With WC, we obtain for a neutral Ba-on-Al antisite (5-fold site) in BaAuAl6 (space group P4/mmm) (32-atom cell) a density of states within about 0.4 eV of the Fermi level of 0.323 states/eV per atom.